Simulation summary

Within B3LYP-D4/C-PCM with 12 explicit outer waters, aqueous [TaOCl2(OH)3]²⁻ (octahedral, singlet) is found to have a mean bond length from Ta to Cl of 2.763 Å, a mean bond length from Ta to oxo of 1.787 Å, a mean bond length from Ta to hydroxide of 1.970 Å, a number of hydrogen bonds donated to the outer waters of 3 and a number of hydrogen bonds accepted from the outer waters of 11.
aqueous [TaOCl(OH)3(H2O)]⁻ (octahedral, singlet) was studied in B3LYP-D4/C-PCM with 12 explicit outer waters, where its mean bond length from Ta to Cl equals 2.853 Å, its mean bond length from Ta to oxo equals 1.789 Å, its mean bond length from Ta to hydroxide equals 1.975 Å, its mean bond length from Ta to water equals 2.222 Å, its number of hydrogen bonds donated to the outer waters equals 5 and its number of hydrogen bonds accepted from the outer waters equals 9.